Simulation summary

| crystal | symmetry | case | theory | remark | result |
|---|---|---|---|---|---|
| Al1 In1 Mg4 Pt2 | P-6m2 | substitutional cadmium on the indium site, 1 out of 4 | r2SCAN | - | a-axis lattice constant 4.513 Å; lattice parameter c 8.477 Å; average distance from the dopant site to its 3 nearest neighbors 2.639 Å; relative change in volume per atom -0.099 % |
| Br6 Mg2 Ni1 | C2/m | - | r2SCAN | - | highest spin moment of any atom 1.552 Bohr magnetons |
| gamma-Nb4N3 | I4/mmm | substitutional magnesium on the niobium site (5-fold site), dopant: Mg, 5% | PBEsol | - | electronic DOS in a window of about ±0.4 eV centered on the Fermi energy 0.408 states/eV per atom |
| Ag2CuAl2 | R-3m | neutral Cu interstitial, 35-atom cell, from the pure elements | SOGGA | doubtful: it includes the strain energy of another functional's geometry | defect formation enthalpy ΔH_f 0.4 eV |